{"compound": "4H-SiC", "space_group": "P63mc", "system": "As on Si's site next to vanadium (V, which isn't a vacancy) on Si's site, 4H polytype, charge 0, spin 1, on the hexagonal site of Si and the quasi-cubic site of Si, about Cs symmetry, nucleus: Si with 4 C at 1.85 to 1.90 Å, 3.02 Å from the atom with the most spin, mean of 2 alike", "method": "hybrid DFT (HSE06)", "remark": "the isotropic part lacks core polarization", "²⁹Si principal hyperfine coupling constant (smallest in magnitude) [MHz]": -16.4, "middle principal silicon-29 HFC value by magnitude [MHz]": -16.9, "²⁹Si principal hyperfine coupling constant of largest magnitude [MHz]": -19.6}
{"compound": "diamond cubic Si", "space_group": "Fd-3m", "system": "Au on Si's site next to S on Si's site, charge +1, spin 1, about C3v symmetry, nucleus: Si with 4 Si at 2.35 to 2.36 Å, 7.7 Å from the atom with the most spin, mean of 6 alike", "method": "hybrid DFT (HSE06)", "remark": "the ground state is unsure; the isotropic part lacks core polarization", "²⁹Si principal hyperfine coupling constant (smallest in magnitude) [MHz]": -2.41, "middle principal silicon-29 HFC value by magnitude [MHz]": -2.53, "²⁹Si principal hyperfine coupling constant of largest magnitude [MHz]": -5.59}